- 4H-SiC (P63mc), B on C's site next to interstitial O, 4H polytype, charge +2, spin 1/2, on the quasi-cubic site of C, about Cs symmetry, nucleus: C with 4 Si at 1.85 to 1.90 Å, 2.87 Å from the atom with the most spin, mean of 2 alike: PBEsol on HSE06 geometries isotropic ¹³C hyperfine coupling a 3.31 MHz, axial ¹³C hyperfine coupling b (A∥ = a + 2b) 4.59 MHz, net spin on the atom (in its Voronoi cell) 0.041 electrons
- C (Fd-3m), O on C's site next to a vacancy of C, charge -1, spin 3/2, about Cs symmetry, nucleus: C with 4 C at 1.53 to 1.55 Å, 2.35 Å from the atom with the most spin: PBEsol on HSE06 geometries (remark: the ground state is unsure) isotropic ¹³C hyperfine coupling a 11.6 MHz, axial ¹³C hyperfine coupling b (A∥ = a + 2b) 1.14 MHz, net spin on the atom (in its Voronoi cell) 0.032 electrons
- alpha-quartz SiO2 (P3221), C on Si's site next to Ge on Si's site, charge +1, spin 1/2, about C1 symmetry, nucleus: C with 3 O at 1.27 to 1.28 Å, part of the defect, 2.48 Å from the atom with the most spin: DD-PBE0 on HSE06 geometries isotropic ¹³C hyperfine coupling a 0.11 MHz, axial ¹³C hyperfine coupling b (A∥ = a + 2b) 1.07 MHz, net spin on the atom (in its Voronoi cell) -0.001 electrons